Computed values

tetragonal Mn-Fe-Al compound Mn2Fe3Al4 (No. 139) by r2SCAN meta-GGA => mean linear thermal expansion coefficient at 300 K within the full quasi-harmonic approximation (r2SCAN) 12.2 10⁻⁶/K, percentage of the positive CTE contribution offset by negative-Grüneisen modes at 300 K (r2SCAN) 0.00 %, r2SCAN mismatch in average coefficient of linear thermal expansion at 300 K against a target of 21 × 10⁻⁶/K 9.4 10⁻⁶/K
tetragonal CuMg2GaSe4 (copper magnesium gallium selenide) (No. 121) by r2SCAN meta-GGA => magnetic moment 0.00 μ_B/atom
cubic PtAsP (No. 198) by r2SCAN+rVV10 => heat of formation -0.68 eV per atom
rhombohedral MgMnZr2O6 (magnesium manganese zirconium oxide) (No. 146) by r2SCAN meta-GGA => calculated band-gap energy 2.94 eV